Crystal & Space group & Method & Calculated energy gap [eV] \\
\hline
rhombohedral calcium gallium phosphide CaGa2P2 & #166 & HSE06 & 0.68 \\
Na2SrMg(PO4)2 & P21/c & HSE06 & 7.11 \\